Calculated properties

Q: What does r2SCAN give for Ba2CrRuO6 [P63mc]?
A: The density is 6.60 g/cm³ and the cohesive energy is 5.44 eV/atom.

Q: What does r2SCAN give for Sr7Sc6TiO18 [R-3]?
A: The density is 4.46 g/cm³, the energy above competing phases is 62 meV/atom and the cohesive energy is 6.33 eV/atom.

Task: estimate the PBEsol result for MnTi3N4 [Pm-3m].
Answer: density 5.79 g/cm³, energy above competing phases 22 meV/atom and states at Fermi level 0.39 per eV per atom

Q: What does r2SCAN give for SrGaO [P21/m]?
A: The density is 5.38 g/cm³, the energy above competing phases is 157 meV/atom, the cohesive energy is 4.34 eV/atom and the states at Fermi level is 0.08 per eV per atom.

Q: What does r2SCAN give for LiTi2N3 [Cmcm]?
A: The density is 3.60 g/cm³ and the cohesive energy is 5.79 eV/atom.

Q: What does r2SCAN+rVV10 give for FeBSe3 [Pnnm]?
A: The density is 6.41 g/cm³, the energy above competing phases is 156 meV/atom, the cohesive energy is 4.01 eV/atom and the states at Fermi level is 0.21 per eV per atom.

Q: What does r2SCAN+U give for BaCoInO4 [P21]?
A: The density is 6.71 g/cm³ and the energy above competing phases is 52 meV/atom.

Q: What does r2SCAN give for Fe2Al2Si3 [C2/m]?
A: The density is 4.36 g/cm³, the energy above competing phases is 59 meV/atom, the cohesive energy is 4.56 eV/atom and the states at Fermi level is 0.40 per eV per atom.

Task: estimate the r2SCAN result for LiCo6P4 [P-6m2].
Answer: density 6.68 g/cm³, energy above competing phases -16 meV/atom, cohesive energy 4.51 eV/atom and states at Fermi level 0.34 per eV per atom

Q: What does r2SCAN give for Sc2Ir2B [C2/m]?
A: The density is 10.91 g/cm³, the energy above competing phases is 125 meV/atom, the cohesive energy is 6.60 eV/atom and the states at Fermi level is 0.45 per eV per atom.

Q: What does r2SCAN+rVV10 give for γ-GaSe [R3m]?
A: The density is 5.04 g/cm³, the energy above competing phases is -90 meV/atom and the cohesive energy is 3.54 eV/atom.
In experiments on GaSe (hexagonal, P63/mmc), the density is 5.03 g/cm³.

Q: What does r2SCAN+rVV10 give for In4As3P [P-43m]?
A: The density is 5.41 g/cm³, the energy above competing phases is 3 meV/atom and the cohesive energy is 3.27 eV/atom.

Q: What does r2SCAN give for K3Mg4Ga4(NO)F24·H2O [P1]?
A: The density is 3.04 g/cm³, the energy above competing phases is 28 meV/atom and the cohesive energy is 4.34 eV/atom.

Q: What does r2SCAN+U give for Mg5VO6 [C2/m]?
A: The density is 3.94 g/cm³ and the energy above competing phases is 0 meV/atom.

Task: estimate the r2SCAN result for In3WN5 [I-42d].
Answer: density 6.84 g/cm³, energy above competing phases 121 meV/atom and cohesive energy 4.45 eV/atom

Q: What does r2SCAN+U give for Cu2FeF6 [P-1]?
A: The density is 4.68 g/cm³ and the energy above competing phases is 18 meV/atom.

Q: What does r2SCAN give for Ag(BF4)F [P4/n]?
A: The density is 4.01 g/cm³, the energy above competing phases is -43 meV/atom and the cohesive energy is 4.25 eV/atom.

Task: estimate the r2SCAN+rVV10 result for Al2Sn2O5 [Ccc2].
Answer: density 4.22 g/cm³, energy above competing phases 130 meV/atom and cohesive energy 5.58 eV/atom

Q: What does r2SCAN give for Ba2Ag4O3 [Cmcm]?
A: The density is 6.95 g/cm³, the energy above competing phases is 177 meV/atom, the cohesive energy is 3.86 eV/atom and the states at Fermi level is 0.21 per eV per atom.

Q: What does r2SCAN give for ScMn5 [Amm2]?
A: The density is 5.35 g/cm³, the cohesive energy is 3.39 eV/atom and the states at Fermi level is 0.114 per eV per atom.

Task: estimate the r2SCAN+U result for ZnMoO3 [C2/c].
Answer: density 6.23 g/cm³ and energy above competing phases 87 meV/atom

Q: What does r2SCAN give for HoRh3B2 [P6/mmm]?
A: The density is 10.56 g/cm³, the energy above competing phases is -4 meV/atom and the states at Fermi level is 0.35 per eV per atom.

Q: What does r2SCAN give for Ti11Co2NiC11 [P4/mmm]?
A: The density is 5.36 g/cm³, the energy above competing phases is 47 meV/atom, the cohesive energy is 6.79 eV/atom and the states at Fermi level is 0.28 per eV per atom.

Q: What does r2SCAN give for Re4Os5B [P-6m2] (non-spin-polarized)?
A: The density is 20.97 g/cm³, the cohesive energy is 7.72 eV/atom and the states at Fermi level is 0.536 per eV per atom.

Q: What does r2SCAN give for Sr2MoOS3 [Pnma]?
A: The density is 3.91 g/cm³, the energy above competing phases is 277 meV/atom and the cohesive energy is 4.80 eV/atom.

Q: What does r2SCAN give for Hf2NbO6 [P21/c] (non-spin-polarized)?
A: The density is 8.90 g/cm³, the cohesive energy is 7.44 eV/atom and the states at Fermi level is 0.276 per eV per atom.

Task: estimate the r2SCAN+U+rVV10 result for Bi2NiHfO6 [Pc].
Answer: density 9.53 g/cm³ and energy above competing phases 43 meV/atom

Q: What does r2SCAN+rVV10 give for Y2CoSe2F4 [P-3m1]?
A: The density is 5.79 g/cm³, the energy above competing phases is 76 meV/atom and the cohesive energy is 5.60 eV/atom.

Task: estimate the r2SCAN result for ScBe2CN [P3m1].
Answer: density 3.41 g/cm³ and cohesive energy 5.76 eV/atom

Task: estimate the r2SCAN result for Pt2NiIn [Cmcm].
Answer: density 15.29 g/cm³, energy above competing phases 60 meV/atom, cohesive energy 4.95 eV/atom and states at Fermi level 0.51 per eV per atom

Q: What does r2SCAN give for YMgAuO3 [P21/c]?
A: The density is 6.87 g/cm³ and the cohesive energy is 5.51 eV/atom.

Q: What does r2SCAN+rVV10 give for Cu2PSe4F [C2/m]?
A: The density is 4.77 g/cm³, the energy above competing phases is 31 meV/atom, the cohesive energy is 3.47 eV/atom and the states at Fermi level is 0.72 per eV per atom.